Simulation summary

Compound	Space group	Case	Method	Remark	Substitution energy E_sub [eV]
Cu4GaLa	F-43m	Ni incorporated on the Cu sublattice, on 1 of 16 sublattice sites	PBEsol	-	-0.03
Ga4Mn	R-3m	Ta incorporated on the Mn sublattice, on 1 of 6 sublattice sites	SevenNet-0 (machine-learned potential)	-	1.11
CaIrNiP2	I-4m2	Te incorporated on the P sublattice, on 1 of 10 sublattice sites	PBEsol	-	1.42
Ga3K	F222	Sn incorporated on the Ga sublattice (4-fold site), on 1 of 18 sublattice sites	PBEsol	-	0.55
Sc4Ge2N	I4/mmm	S substituting for N, 1 in 5	optB88-vdW	doubtful: it includes the strain energy of another functional's geometry	2.25
chalcopyrite silver indium ditelluride	-	Zn incorporated on the In sublattice, on 1 of 8 sublattice sites	LDA	doubtful: it includes the strain energy of another functional's geometry	0.51
S8Se2Ta2W3	P1	Sb incorporated on the Ta sublattice (site 2 of 2), on 1 of 4 sublattice sites	rev-vdW-DF2	doubtful: it includes the strain energy of another functional's geometry	4.84
Ca2Pt3RhSi4	C222	Zn incorporated on the Si sublattice (site 3 of 3), on 1 of 12 sublattice sites	HSE06	-	0.91
Cl2Cs2F4Pt	I4/mmm	Ba incorporated on the Cs sublattice, on 1 of 8 sublattice sites	LDA	doubtful: it includes the strain energy of another functional's geometry	-2.56
Pt9Ti2Zr	P4/mmm	Cr incorporated on the Ti sublattice, on 1 of 4 sublattice sites	PBEsol	-	2.51
Y3SnTe2	C2/c	P substituting for Te (site 2 of 2), 1 in 12	HSE06	-	-0.35
CaPb4S5	I4/m	Sb incorporated on the Pb sublattice, on 1 of 12 sublattice sites	LDA	-	1.48
rutile iridium dioxide	-	Sr incorporated on the Ir sublattice, on 1 of 8 sublattice sites	r2SCAN	-	-1.46
V6PtIn	Pm-3	Pd substituting for Pt, 1 in 4	SCAN+rVV10	doubtful: it includes the strain energy of another functional's geometry	1.86
Au2Zn2In	I4/mmm	Ge substituting for In, 1 in 5	HSE06	-	0.78
AgGaHg2Se4	I-42m	Tl incorporated on the Hg sublattice, on 1 of 8 sublattice sites	HSE06	doubtful: it includes the strain energy of another functional's geometry	0.62
OP4Sc5	I4	La incorporated on the Sc sublattice (13-fold site), on 1 of 15 sublattice sites	PBEsol	-	0.75
GaNiRu2Sc4	R-3m	Ti incorporated on the Sc sublattice (next to 3 Ga, 1 Ni, 4 Ru and 6 Sc), on 1 of 16 sublattice sites	PBEsol	-	0.06
Cu2MgZn10	P-1	Pt incorporated on the Cu sublattice (site 2 of 2), on 1 of 4 sublattice sites	r2SCAN	-	-1.27
ordered Zr0.75Ti0.25Te2	-	As incorporated on the Te sublattice (next to 1 Ti and 2 Zr) in a sheet, on 1 of 24 sublattice sites	r2SCAN	doubtful	0.81
ordered Sn0.5Ge0.125Si0.375	Amm2	Pb incorporated on the Ge sublattice, on 1 of 4 sublattice sites	LDA	doubtful: it includes the strain energy of another functional's geometry	0.81
In12ScSr3	P4/mmm	Pb incorporated on the In sublattice (site 3 of 5), on 1 of 24 sublattice sites	HSE06	doubtful: it includes the strain energy of another functional's geometry	-0.08
copper tetraborate (CuB4O7)	Cmcm	Al incorporated on the B sublattice (site 2 of 2), on 1 of 16 sublattice sites	PBEsol	-	0.06
Nb3ReSe8	-	Ta incorporated on the Nb sublattice (site 3 of 3) in a sheet, on 1 of 9 sublattice sites	PBEsol	-	0.09
CGaTi2 MAX phase	P63/mmc	vanadium incorporated on the Ti sublattice, on 1 of 16 sublattice sites	r²SCAN+SOC	-	0.46
MoSTe	-	Sb incorporated on the Mo sublattice (8-fold site) in a sheet, on 1 of 12 sublattice sites	HSE06	doubtful: it includes the strain energy of another functional's geometry	4.98
Al3As7In4	Imm2	S incorporated on the As sublattice (next to 3 Al and 1 In), on 1 of 14 sublattice sites	SOGGA	-	0.01
MoPt3Ru3Ta	P-6m2	Cu incorporated on the Pt sublattice, on 1 of 9 sublattice sites	PBEsol	-	0.98
double perovskite strontium aluminum tantalate	Fm-3m	Ag incorporated on the Al sublattice, on 1 of 4 sublattice sites	HSE06	doubtful: it includes the strain energy of another functional's geometry	11.21
Pd3CuGa2	P4/mmm	Pt substituting for Cu, 1 in 4	r²SCAN+rVV10	-	0.14
full-Heusler Ga2IrLi	-	Si incorporated on the Ga sublattice, on 1 of 16 sublattice sites	PBEsol	-	-0.12
Ge6Ir7Mn4	Im-3m	Mg incorporated on the Mn sublattice, on 1 of 8 sublattice sites	MACE-MPA-0 (machine-learned potential)	not the ground state	-0.70